## SnGeSeTe (Amm2), -2.25% biaxial strain in the (001) plane
DFT-PBEsol results
strain energy E<sub>s</sub>: 14.35 meV atom⁻¹
half-trace of the in-plane stress tensor (compression negative): -4.020 GPa